According to r2SCAN+U, the (010) surface plane of titanium oxide Ti₃O₅ (space group C2/m) (Ti₃O₅-terminated, with Ti₃O₅ beneath) has a surface energy σ of 1.1 J m-2.
At the r2SCAN+rVV10 with HSE06 band edges level, interstitial H in AgInGeTe4 (space group I-4) shows a transition level (+/-) above Ev of 0.84 eV and a transition level (+/-) below Ec of 0.51 eV.
At the r²SCAN level, RbZn₂HP₂O₈ (010) (space group P1̄) (H-terminated, with ZnO₂ beneath) shows an outward relaxation of surface H atoms relative to the slab center of 0.62 Å.
According to r²SCAN, ordered BeGe₀.₅Si₀.₅As₂ (001) (space group I4̄) (terminated by half a plane of As, with BeGe beneath, from the bulk band edges) has an E_vac − E_CBM of 4.5 eV.
According to r2SCAN+rVV10, the (100) surface of K3AuO (space group Pm-3m) (ending in K2O over KAu, from the bulk band edges) has an E_vac − E_CBM of 2.0 eV.
At the r²SCAN level, the Sc–Ti antisite pair in intermetallic ScTiFe₄ (space group F4̄3m) (charge: 0) shows a defect formation energy E_form of a closely spaced antisite pair of 0.08 eV.
According to r²SCAN, the (213̄4) surface plane of magnesium hafnium nitride MgHfN₂ (space group R3̄m) (MgHfN₂-terminated, with MgHfN₂ beneath) has an outward relaxation of surface N atoms relative to the slab center of -0.04 Å, an outward relaxation of surface Hf atoms relative to the slab center of -0.10 Å and an outward relaxation of surface Mg atoms relative to the slab center of -0.16 Å.
According to HSE06, the complex formed by strontium on the hafnium site and tungsten on the hafnium site (Sr_Hf–W_Hf) in ordered Hf₀.₅Zr₀.₅O₂ (space group Pc) (chemically ordered alloy) has a binding energy Eb (positive means attraction) for (Sr_Hf–W_Hf) (q = 0) from Sr_Hf (q = -2) + W_Hf (q = +2) of 0.89 eV, a binding energy Eb (positive means attraction) for (Sr_Hf–W_Hf) (q = -1) from Sr_Hf (q = -2) + W_Hf (q = +1) of 0.52 eV, a binding energy Eb (positive means attraction) for (Sr_Hf–W_Hf) (q = -2) from Sr_Hf (q = -2) + W_Hf (q = 0) of 0.05 eV and a binding energy Eb (positive means attraction) for (Sr_Hf–W_Hf) (q = -3) from Sr_Hf (q = -2) + W_Hf (q = -1) of -0.14 eV.